DFT results

- monoclinic Ga2O3, O–Al defect pair (O_i–Al_Ga), charge +1, at a 6-fold site of Ga and a 3-fold site of O, C1 symmetry: PBEsol at r2SCAN's lattice oxygen–oxygen bond distance in the defect centre 1.343 Å, ⟨d(Al–O)⟩ over 4 O neighbors of the defect Al 1.884 Å